With HSE, we obtain for rutile magnesium difluoride (P4₂/mnm, #136) a lattice constant a of 4.641 Å, a lattice constant c of 3.054 Å, a density of 3.145 g/cm³, a mean distance to the nearest neighbour of 1.992 Å and a shortest distance between two atoms of 1.992 Å. Experimentally, it has a = 4.621, c = 3.05 Å (sellaite, rutile type, 291 K, X-ray diffraction) and a density of 3.177 g/cm³ (sellaite, X-ray).

With HSE, we obtain for Na₂HSI (P1̄, #2) a lattice constant a of 7.183 Å, a lattice constant b of 4.528 Å and a lattice constant c of 7.878 Å.

With GGA-PBEsol, we obtain for ReNi₄ (I4/m, #87) a density of states within about 0.4 eV of the Fermi level of 0.872 states/eV per atom.

With PBEsol+SOC, we obtain for K₂TlFeO₄ (I4̄, #82) (remark: not the ground state) a largest spin moment on one atom of 3.753 μB and a largest orbital moment on one atom, in size of 0.011 μB.

With rMS-RPBEl, we obtain for a Bi_Sb center in BaLaPd₂Sb₂ (P3̄m1, #164) (1 in 8) (remark: doubtful: it includes the strain energy of another functional's geometry) a substitution energy of 0.6 eV.

Calculations on a Ru_V center in pyrochlore Y₂V₂O₇ (1 in 8) with r²SCAN yield a lattice constant a of 10.02 Å, a mean distance from the doped site to its 6 nearest neighbours of 1.990 Å and a change in volume per atom of 0.616 %.

With GGA-PBEsol, we obtain for Fe2NiW (P4/mmm) an energy of mixing from Fe3W and Ni3W in the Pm-3m structure of -75.27 meV/atom.

With DFT-LDA, we obtain for a Ba_Y center in YNbNi₂Sn₂ (R3m, #160) (1 in 4) (remark: doubtful: it includes the strain energy of another functional's geometry) a substitution energy of 2.8 eV.

Calculations on a V₂Ru₃Ge₂(112̄0) slab (R3m, #160) (8.3 Å film) with HISS (remark: doubtful: it includes the strain energy of another functional's geometry) yield a surface energy of 2.6 J/m2.

With mTASK, we obtain for a Sn_Al center (site 1 of 2) in ordered Sc₀.₅Al₀.₅N (P3m1, #156) (1 in 8) (remark: doubtful: the moment doesn't fit the electron count, so bands are partly filled on this k-mesh) a net spin moment of the cell of 0.875 μB and a largest spin moment on one atom of 0.175 μB.

With HISS, we obtain for a Cs₂LiIrBr₆(112̄0) slab (P3̄m1, #164) (14.9 Å film) a calculated smallest direct gap of 3.723 eV.

With optB88-vdW, we obtain for an As_S center (site 3 of 3) in Hg₆S₅Te (C2, #5) (1 in 15) (remark: doubtful: it includes the strain energy of another functional's geometry) a substitution energy of 1.4 eV.

With r²SCAN, we obtain for a V_Ga⁰ center in TlGaF₆ (R3̄, #148) (32-atom cell) a net spin moment of the cell of 3 μB and a largest spin moment on one atom of 0.520 μB.

With HSE, we obtain for an Al_As⁰ center (site 3 of 7) in ordered Ga₀.₈₇₅Al₀.₁₂₅As₀.₈₇₅Sb₀.₁₂₅ (R3m, #160) (48-atom cell, from the pure elements) (remark: doubtful: it includes the strain energy of another functional's geometry) a formation energy of 3.9 eV.

Calculations on a V₇Sn(100) slab (I4/mmm, #139) (6.4 Å film) with r2SCAN+SOC yield a density of states within about 0.2 eV of the Fermi level of 1.548 states/eV per atom.

Calculations on a Tl_Al center in ZrIrNiAl (F4̄3m, #216) (1 in 8) with r²SCAN yield a lattice constant a of 6.262 Å, a mean distance from the doped site to its 8 nearest neighbours of 2.831 Å and a change in volume per atom of 1.524 %.